First-principles data

r2SCAN+rVV10 gives a palladium adatom on tantalum (100) a distance to the closest Ta atom at the energetically most favorable site of 2.72 Å, a Δz from the clean surface's topmost atom, at the most stable binding site of 1.57 Å, a Bader charge at the preferred adsorption site of -0.98 e and an adatom spin moment magnitude (Hirshfeld) at the preferred adsorption site of 0.00 μ_B.